Calculated properties

compound & system & functional & remark & result \\
\hline
surface step HCOOH* → HCO* + OH* on Ir (111) precovered by 1.2 (EtCp) per nm² & 1.61 nm² cell & optB88-vdW//rev-vdW-DF2 & the same calculation in rev-vdW-DF2 missed its lab check on clean surfaces' barriers & E_TS − E_IS, with the adsorbed reactant as initial state 0.28 eV; reverse activation barrier from the separately adsorbed products 0.26 eV \\
reaction Rh(acac)3* → Rh(CH3C(O)CHC(CH2)O)(acac)2* + H* on Rh(211) precovered with 0.6 CH3 per nm² & 1.78 nm² cell, acac: acetylacetonate & optB88-vdW//rev-vdW-DF2 & the same calculation in rev-vdW-DF2 missed its lab check on clean surfaces' barriers & E_TS − E_IS, with the adsorbed reactant as initial state 0.64 eV; change in transition-state energy from the clean surface, with both energies relative to the gas 0.02 eV \\
reaction Ru(CH3C(CH)CHC(CH2)CH3)* → Ru* + CH3C(CH)CHC(CH2)CH3* on Ru(10-15) precovered with 13.3 O per nm² & 1.35 nm² cell & rev-vdW-DF2 & this method missed its lab check on clean surfaces' barriers; the layer rearranges into a higher form than its reference, and a lower one may exist; the search may have missed a lower arrangement of the layer & E_TS − E_IS, with the adsorbed reactant as initial state 4.97 eV; reverse activation barrier from the separately adsorbed products 4.47 eV \\